{"formula": "MnCoPtGa(110)", "sg": "F-43m", "case": "thickness t = 8.4 Å", "xc": "rev-vdW-DF2", "density of states within about 0.2 eV of the Fermi level [states/eV per atom]": 0.624, "spin polarisation near the Fermi level [%]": -8.37, "largest spin moment on one atom [μB]": 3.634}
{"formula": "iron (Fe)", "sg": "P6/mmm", "case": "(11-20) slab, thickness t = 3.8 Å", "xc": "PBEsol+SOC", "density of states within about 0.2 eV of the Fermi level [states/eV per atom]": 1.347, "largest spin moment on one atom [μB]": 2.634, "largest orbital moment on one atom, in size [μB]": 0.059}
{"formula": "W2Si(010)", "sg": "Fddd", "case": "thickness t = 6.3 Å", "xc": "r2SCAN meta-GGA", "density of states within about 0.2 eV of the Fermi level [states/eV per atom]": 0.714}
{"formula": "YNi4ZnSn2(11-20)", "sg": "R-3m", "case": "thickness t = 6.3 Å", "xc": "GAM", "remark": "doubtful", "density of states within about 0.2 eV of the Fermi level [states/eV per atom]": 0.635}